{"formula": "HfZrO4", "sg": "Pc", "case": "C on O's site next to N on O's site, polar orthorhombic phase, Hf and Zr in alternate (001) planes, charge +3, at a 4-fold site of O and a 3-fold site of O, C1 symmetry, local vibrational mode: the highest of 3, shared by the defect's C and N", "xc": "r2SCAN", "remark": "the structure may be metastable in r2SCAN", "proportion of the vibrational mode's kinetic energy localised on the carbon of the defect": 0.55, "proportion of the vibrational mode's kinetic energy localised on the nitrogen of the defect": 0.45}
{"formula": "initially bare bixbyite Y2O3(111), after adsorbing 9.3 HCl per nm²", "case": "reaction HCl(g) → HCl(surface, split or whole), 1.94 nm² cell", "xc": "HSE06//r2SCAN+rVV10", "remark": "not checked against measurements; a rebuilt layer, which a real surface needn't reach", "ΔE_r averaged over the coverage interval starting at 6.2 nm⁻² and ending at this coverage [eV]": -0.69}
{"formula": "subsurface interstitial O under the Pd(111) surface", "case": "the most weakly bound atom of an adsorbed layer of 10.1 O atoms/nm² (6 per cell), with the others left on the surface, most stable site 2.15 to 4.3 Å deep", "xc": "rev-vdW-DF2", "remark": "this method missed its lab check on pure metals", "energy with respect to surface-adsorbed O [eV]": 0.77}
{"formula": "β-ZrF4 (-111) surface", "case": "ligand transfer F* + SOCl2 → Cl* + SOFCl, which hands Cl to a top Zr atom (originally bonded to 6 F), lateral cell area of 1.80 nm²", "xc": "HSE06-D3(BJ)//r2SCAN+rVV10", "remark": "r2SCAN+rVV10 missed its lab check on barriers; includes a rearrangement after desorption; the barrier may be largely the molecule's release from another site", "overall activation barrier including product desorption (maximum energy increase from any state to a subsequent one) [eV]": 1.59}